DFT results

SrGa<sub>2</sub>As<sub>2</sub>O<sub>7</sub> in #155 / r²SCAN / main Raman peak position 627 cm-1 / percentage of the total Raman spectral area in the strongest line 30 / scattering efficiency of the most intense Raman band 77 ×10⁻⁹ per cm per sr / Raman scattering efficiency dS/dΩ summed over all modes 260 ×10⁻⁹ per cm per sr / isotropic average of the electronic dielectric tensor 3.07
K<sub>2</sub>PaSe<sub>3</sub> in #12, for T = 600 K / r²SCAN+rVV10 / intragrain lattice thermal conductivity along a for a grain size of 100 nm 1.0 W m-1 K-1 / lattice contribution to the thermal conductivity along b within one grain of size 100 nm 0.89 W m-1 K-1 / grain-interior phonon thermal conductivity parallel to c at 100 nm grain size 0.61 W m-1 K-1
RbAuTe in #51 / HSE06 + SOC / undoped Seebeck coefficient at 900 K in the density-of-states scattering model -675 uV/K
ErAlGe in #63 / r²SCAN + SOC (remark: The undoped crystal's own electrons and holes change the coefficient by 10 μV/K or more up to 10²¹ per cm³ at 300 K, up to 10²¹ at 600 K and up to 10²¹ at 900 K, and the second set's often at heavier doping and lower temperature too. Those values hang on the overlap, and on giving electrons and holes the same relaxation time. r2SCAN can close a real gap) / intrinsic a-axis thermopower at 300 K 13 uV/K / intrinsic a-axis thermopower at 600 K 21 uV/K / intrinsic a-axis thermopower at 900 K 26 uV/K / intrinsic b-axis thermopower at 300 K 6 uV/K / intrinsic b-axis thermopower at 600 K 11 uV/K / intrinsic b-axis thermopower at 900 K 15 uV/K
tetragonal Tl2HgSnTe4 in I-42m, #121, CB electrons / HSE06 + SOC / maximum PF/τ at 300 K with a Seebeck coefficient of at least 100 μV/K in magnitude 6.3 ×10¹⁰ W/(m K² s) / maximum PF/τ at 600 K with a Seebeck coefficient of at least 100 μV/K in magnitude 22 ×10¹⁰ W/(m K² s)
Ba<sub>2</sub>YAlO<sub>5</sub> in #14 / r²SCAN (remark: without LO-TO splitting) / maximum zone-center phonon frequency (no LO-TO splitting) 789 cm-1
Na2SnO3 in C2/c / r²SCAN / max. phonon frequency 605 cm-1 / frequency of the uppermost LO branch as q → 0 605 cm-1 / average phonon frequency 320 cm-1 / T<sub>D</sub> derived from the average phonon frequency 614 K / largest phonon DOS gap 0 cm-1 / vibrational zero-point energy 59.5 meV atom⁻¹
InP<sub>3</sub>O<sub>9</sub> (indium metaphosphate) in #9, conduction-band electrons / HSE06 + SOC / 300 K Seebeck coefficient when doped to 1e+18 carriers per cubic centimeter -424 uV/K / 300 K Seebeck coefficient when doped to 1e+19 carriers per cubic centimeter -232 uV/K / 300 K Seebeck coefficient when doped to 1e+20 carriers per cubic centimeter -79 uV/K
Sb2O5 in C2/c, electrons / HSE06 + SOC / 900 K Seebeck coefficient when doped to 1e+18 carriers per cubic centimeter -468 uV/K / 900 K Seebeck coefficient when doped to 1e+19 carriers per cubic centimeter -274 uV/K / 900 K Seebeck coefficient when doped to 1e+20 carriers per cubic centimeter -109 uV/K
trirutile magnesium tantalate / r²SCAN / mass-specific heat capacity at 300 K 0.352 J g⁻¹ K⁻¹
Mg<sub>2</sub>ZnTeO<sub>6</sub> in #146, for T = 600 K / r²SCAN / phonon thermal conductivity (κ<sub>ph</sub>) 3.4 W m-1 K-1 / κ<sub>L</sub> (isotopically pure) 3.4 W m-1 K-1 / lattice thermal conductivity at a grain size of 100 nm 2.6 W m-1 K-1 / lattice thermal diffusivity α<sub>L</sub> 0.96 mm²/s / isochoric volumetric heat capacity 3.56 MJ/(m³ K) / heat-capacity-weighted phonon–phonon linewidth in per cent of frequency 3.5
monoclinic SrHfVO5 in C2/c, #15 / r²SCAN+U and HSE06 / strongest infrared line wavenumber 530 cm-1 / intensity of the strongest IR band 2047 km/mol / sum of IR intensities 9304 km/mol / highest polar LO phonon frequency 838 cm-1